With HSE06, we obtain for BaZn2Si2 (I4/mmm) (remark: doubtful: it includes the strain energy of another functional's geometry) a formation energy of -0.32 eV per atom.
Calculations on Hg3Se2Te (Imm2) with PET-MAD-S 1.6 (machine-learned potential) yield a volume of 31.6 Å³ per atom.
With SCAN, we obtain for ScZr2Zn (I-4m2) a theoretical band gap of 0.00 eV.
With AM05, we obtain for IrNi (Pmmn) (using the IrRh cell parameters) a density of states within about 0.2 eV of the Fermi level of 1.510 states/eV per atom and a mean Fermi velocity of 2.422 10⁵ m/s.
With AM05, we obtain for V5W4 (P-3m1) a density of states within about 0.2 eV of the Fermi level of 0.959 states/eV per atom.
With HSE06, we obtain for Ga3Al2AsSb4 (Imm2) a lattice constant a of 4.284 Å, a lattice constant b of 4.288 Å, a lattice constant c of 30.26 Å, a density of 4.928 g/cm³, a mean distance to the nearest neighbour of 2.610 Å and a shortest distance from As to its first shell of neighbours of 2.523 Å.
With PBEsol+DMFT, we obtain for MgSc3Co2 (P4/mmm) a largest lasting moment of a d shell in the paramagnet of 0.304 μB, a largest instantaneous moment of a d shell of 1.426 μB and a mass enhancement of the quasiparticles of 1.399.
With optB86b-vdW, we obtain for BS (Fmm2) (using the BSe cell parameters) a theoretical smallest direct gap of 2.613 eV.
Calculations on MgHgZnS3 (Imm2) with PBEsol+D3 yield a theoretical band gap of 1.11 eV.
Calculations on CoCuAl2 (Cmme) with LDA yield a formation energy of -0.46 eV per atom.
Calculations on In2Al2NP3 (Pmm2) (uniaxial ε_[010] = +3%, ε_⊥ = 0) with PBEsol (remark: without LO-TO splitting) yield a highest zone-center phonon of 615 cm⁻¹.
With HSE06, we obtain for In3As2 (R-3m) a volume of 24.3 Å³ per atom.